{"compound": "LiMgC12", "space_group": "P6/mmm", "method": "r2SCAN", "bulk modulus [GPa]": 171}
{"compound": "Ti", "space_group": "Fm-3m", "method": "PBEsol", "density of states within about 0.2 eV of the Fermi level [states/eV per atom]": 1.648, "mean Fermi velocity [10⁵ m/s]": 3.553}
{"compound": "beta-cobalt aluminide", "method": "PBE", "net moment [μB per atom]": 0.00}
{"compound": "GeSc₂SeTe₃", "space_group": "#44", "system": "-0.8% [010] uniaxial strain", "method": "r2SCAN", "remark": "doubtful", "lattice constant c [Å]": 11.65, "mean distance to the nearest neighbour [Å]": 2.822, "shortest distance from Ge to its first shell of neighbours [Å]": 2.887, "longest distance from Ge to its first shell of neighbours [Å]": 2.981}
{"compound": "ordered Mg₀.₅Hg₁.₅PbS₃", "space_group": "#123", "method": "LDA", "remark": "doubtful: it includes the strain energy of another functional's geometry", "energy of formation [eV per atom]": -0.48}
{"compound": "MnFeRuNi5", "space_group": "Pmm2", "method": "PET-OMat-S (machine-learned potential)", "lowest optical phonon at the zone centre (negative if imaginary) [cm⁻¹]": 138.9}
{"compound": "K₂Ti₂MnO₇", "space_group": "#18", "method": "PBE+U", "net moment [μB per atom]": 0.25}
{"compound": "FeCo₂Cu", "space_group": "#123", "method": "PBEsol", "volume [Å³ per atom]": 10.9}